{"compound": "ZnHfN (zinc hafnium nitride)", "space_group": "P3m1", "method": "r²SCAN", "net moment [μB/atom]": 0.00}
{"compound": "MgSn2VO6 (magnesium tin vanadium oxide)", "space_group": "R3", "system": "start: HSE06", "method": "spin-polarised G0W0@HSE06", "margin from the conduction edge up to the lowest empty d level by G0W0 from HSE06 [eV]": 4.17}
{"compound": "Ni2Sb2Se5", "space_group": "P3m1", "method": "r2SCAN+rVV10", "volume [Å³/atom]": 21.9}
{"compound": "Cu2RhTiO6", "space_group": "R-3m", "method": "r²SCAN", "energy of formation [eV/atom]": -1.38}